According to rVV10, the neutral Zr_Ti defect in ZrTiS4 in #164 (24-atom cell) has a calculated maximum gap around the Fermi energy of 0.273 eV and a calculated HOMO-LUMO energy gap ΔE_HL of 0.273 eV.